Simulation summary

We ran PBEsol on a neutral Br-site vacancy (site 3 of 3) in KH₂OBr₃ (space group No. 7) (simulation box of 28 atoms) and found that its mean outward relaxation of the nearest neighbours around the defect is -0.614 angstrom and its displacement d_max of the most displaced host atom is 1.089 angstrom.
We ran PBEsol on a neutral Ge-site vacancy in Co₃NiGeSi₃ (space group No. 146) (simulation box of 32 atoms) and found that its mean outward relaxation of the nearest neighbours around the defect is -0.042 angstrom and its displacement d_max of the most displaced host atom is 0.144 angstrom.
We ran PBEsol on a neutral Nb-site vacancy in TaNbCN (space group No. 156) (simulation box of 36 atoms) and found that its mean outward relaxation of the nearest neighbours around the defect is 0.134 angstrom and its displacement d_max of the most displaced host atom is 0.336 angstrom.
When a neutral Nb-site vacancy in NbOI₂ (space group No. 1) (simulation box of 32 atoms) is calculated with PBE+D3(BJ), the mean outward relaxation of the nearest neighbours around the defect is 0.126 angstrom and the displacement d_max of the most displaced host atom is 0.465 angstrom.
When a neutral Al antisite on the Ga site in InGaAl₂O₆ (space group No. 146) (simulation box of 40 atoms) is calculated with PBEsol, the mean outward relaxation of the nearest neighbours around the defect is -0.052 angstrom and the displacement d_max of the most displaced host atom is 0.063 angstrom.
We ran PBEsol on a neutral Zn-site vacancy (next to 3 Se and 1 Te) in Hg₃Zn₂SeTe₄ (space group No. 8) (simulation box of 30 atoms) and found that its mean outward relaxation of the nearest neighbours around the defect is 0.079 angstrom and its displacement d_max of the most displaced host atom is 0.351 angstrom.
We ran PBE on a neutral S-site vacancy in wurtzite ZnS (biaxial ε∥ = -0.5% on (0001), 36 atoms/cell) and found that its mean outward relaxation of the nearest neighbours around the defect is -0.215 angstrom and its displacement d_max of the most displaced host atom is 0.522 angstrom.
When a neutral C-site vacancy in ZrHfCN (space group No. 123) (simulation box of 32 atoms) is calculated with PBEsol, the mean outward relaxation of the nearest neighbours around the defect is 0.079 angstrom and the displacement d_max of the most displaced host atom is 0.082 angstrom.
When a neutral Al antisite on the Ga site (site 1 of 2) in ScAlGa₂N₄ (space group No. 160) (biaxial ε∥ = +0.8% on (0001), 32 atoms/cell) is calculated with PBE, the mean outward relaxation of the nearest neighbours around the defect is -0.041 angstrom and the displacement d_max of the most displaced host atom is 0.043 angstrom.
When a neutral Ge-site vacancy (site 6 of 6) in ordered Si₀.₅Ge₀.₅ (space group No. 1) (simulation box of 24 atoms) is calculated with PBEsol, the mean outward relaxation of the nearest neighbours around the defect is -0.173 angstrom and the displacement d_max of the most displaced host atom is 0.384 angstrom.
When a neutral Zn antisite on the Sn site (site 2 of 2) in MgZnSn₂O₆ (space group No. 146) (simulation box of 40 atoms) is calculated with PBEsol, the mean outward relaxation of the nearest neighbours around the defect is -0.005 angstrom and the displacement d_max of the most displaced host atom is 0.091 angstrom.
When a neutral As-site vacancy in Ga₃AsSb₂ (space group No. 156) (+3% biaxial strain in the (0001) plane (cubic {111}), 24-atom supercell) is calculated with LDA, the mean outward relaxation of the nearest neighbours around the defect is -0.145 angstrom and the displacement d_max of the most displaced host atom is 0.824 angstrom.
We ran PBE on a neutral Ge vacancy in SnGe (space group F-43m) (32-atom cell) and found that its mean outward relaxation of the nearest neighbours around the defect is -0.389 angstrom and its displacement d_max of the most displaced host atom is 0.389 angstrom.
When a neutral Ge vacancy (site 4 of 7) in Ge7Si (space group P3m1) (32-atom cell) is calculated with PBE, the mean outward relaxation of the nearest neighbours around the defect is -0.184 angstrom and the displacement d_max of the most displaced host atom is 0.371 angstrom.
We ran PBE+D3(BJ) on a neutral Te-site vacancy (site 3 of 3) in ordered ZrSe₀.₅Te₁.₅ (space group No. 156) (simulation box of 24 atoms) and found that its mean outward relaxation of the nearest neighbours around the defect is 0.020 angstrom and its displacement d_max of the most displaced host atom is 0.032 angstrom.
We ran PBE+D3(BJ) on a neutral In-site vacancy (site 2 of 2) in rhombohedral InSe (biaxial ε∥ = -0.5% on (0001), 28 atoms/cell) and found that its mean outward relaxation of the nearest neighbours around the defect is -0.776 angstrom and its displacement d_max of the most displaced host atom is 1.348 angstrom.
We ran PBE on a neutral Ag-site vacancy in AgNO₃ (space group No. 161) (simulation box of 40 atoms) and found that its mean outward relaxation of the nearest neighbours around the defect is 0.118 angstrom and its displacement d_max of the most displaced host atom is 0.259 angstrom.
We ran PBE on a neutral Si-site vacancy (site 1 of 3) in ordered Zr₀.₂₅Ti₀.₇₅Si₂ (space group No. 21) (simulation box of 24 atoms) and found that its mean outward relaxation of the nearest neighbours around the defect is -0.017 angstrom and its displacement d_max of the most displaced host atom is 0.117 angstrom.
We ran r²SCAN on a neutral Sn antisite on the Ge site (site 2 of 6) in SnSi₂Ge₃ (space group No. 156) (simulation box of 48 atoms) and found that its mean outward relaxation of the nearest neighbours around the defect is 0.111 angstrom and its displacement d_max of the most displaced host atom is 0.165 angstrom.
We ran r²SCAN on a neutral W vacancy in WO3 (space group P4/nmm) (32-atom cell) and found that its mean outward relaxation of the nearest neighbours around the defect is -0.095 angstrom and its displacement d_max of the most displaced host atom is 0.870 angstrom.
We ran PBE on a neutral Ge antisite on the Si site (site 1 of 2) in ordered Ge₀.₂₅Si₀.₇₅O₂ (space group No. 65) (simulation box of 48 atoms) and found that its mean outward relaxation of the nearest neighbours around the defect is 0.075 angstrom and its displacement d_max of the most displaced host atom is 0.083 angstrom.
We ran PBEsol on a neutral In-on-N antisite (site 2 of 4) in Sc5In2N7 (space group C2/m) (28-atom cell) and found that its mean outward relaxation of the nearest neighbours around the defect is 0.268 angstrom and its displacement d_max of the most displaced host atom is 0.303 angstrom.
When a neutral Mn vacancy (14-fold site) in Ta3Mn3Sb2 (space group Pmm2) (32-atom cell) is calculated with PBE, the mean outward relaxation of the nearest neighbours around the defect is 0.008 angstrom and the displacement d_max of the most displaced host atom is 0.110 angstrom.
When a neutral Ti antisite on the Hf site in ordered Hf₀.₅Ti₀.₅S₂ (space group No. 7) (simulation box of 24 atoms) is calculated with PBE, the mean outward relaxation of the nearest neighbours around the defect is -0.060 angstrom and the displacement d_max of the most displaced host atom is 0.090 angstrom.